Calculated properties

With DFT-HSE06, we obtain for monoclinic SrZnAs$_{2}$ in P2$_{1}$/m a calculated bandgap of 0.5 eV.
Calculations on a (0 1 1) slab of monoclinic Sr$_{11}$CaGdBi$_{11}$Cu$_{12}$S$_{36}$ in Pm with DFT-r2SCAN yield a surface energy of 0.4 J/m².